{"compound": "tetragonal BeZnCd2Se4", "space_group": "P-42m, no. 111", "method": "PET-OMAD-S+D3(BJ) (machine-learned potential)", "Debye temperature Θ_D from the average sound velocity [K]": 238.9}
{"compound": "rhombohedral Sn2Ge3SiN8", "space_group": "R3m, no. 160", "method": "DFT-PBEsol", "Debye temperature Θ_D from the average sound velocity [K]": 662.7}
{"compound": "Sc2MgO4", "space_group": "R3m", "method": "DFT-PBEsol", "Debye temperature Θ_D from the average sound velocity [K]": 604.0}
{"compound": "rhombohedral MgZn2In2O6", "space_group": "R3m, no. 160", "method": "DFT-PBEsol", "Debye temperature Θ_D from the average sound velocity [K]": 407.4}
{"compound": "tetragonal In2Te5", "space_group": "I4/m, no. 87", "method": "DFT (r2SCAN)", "Debye temperature Θ_D from the average sound velocity [K]": 156.0}
{"compound": "tetragonal AgLiCdSiS4", "space_group": "I-4, no. 82", "method": "DFT-PBEsol", "Debye temperature Θ_D from the average sound velocity [K]": 270.8}
{"compound": "tetragonal AgGaI4", "space_group": "I-4, no. 82", "method": "DFT-PBEsol", "Debye temperature Θ_D from the average sound velocity [K]": 99.85}
{"compound": "orthorhombic Pb3Ge5", "space_group": "Pmm2, no. 25", "method": "DFT (LDA)", "Debye temperature Θ_D from the average sound velocity [K]": 204.6}
{"compound": "Ga7As6Sb", "space_group": "I-4m2", "method": "DFT-PBEsol", "Debye temperature Θ_D from the average sound velocity [K]": 318.0}
{"compound": "rhombohedral Cr2CP2", "space_group": "R-3m, no. 166", "method": "rVV10", "Debye temperature Θ_D from the average sound velocity [K]": 556.6}
{"compound": "trigonal ScInPbBr6", "space_group": "P312, no. 149", "method": "DFT-PBEsol", "Debye temperature Θ_D from the average sound velocity [K]": 107.2}
{"compound": "orthorhombic HfNb2TaC4", "space_group": "Pmm2, no. 25", "method": "DFT-PBEsol", "Debye temperature Θ_D from the average sound velocity [K]": 658.4}
{"compound": "Sb2ZrO5", "space_group": "Cmc21", "method": "DFT-PBEsol", "Debye temperature Θ_D from the average sound velocity [K]": 326.0}
{"compound": "CuAu-ordered InCuS2", "space_group": "P-4m2", "expt.": "InCuS2 (roquesite, I-42d): Debye temperature 273 K (extrapolated to 0 K)", "method": "optB88-vdW", "Debye temperature Θ_D from the average sound velocity [K]": 267.4}
{"compound": "orthorhombic ZrSi2C3", "space_group": "Imm2, no. 44", "method": "DFT-PBEsol", "Debye temperature Θ_D from the average sound velocity [K]": 543.2}
{"compound": "trigonal SrMg2SbBi", "space_group": "P3m1, no. 156", "method": "DFT (LDA)", "Debye temperature Θ_D from the average sound velocity [K]": 242.6}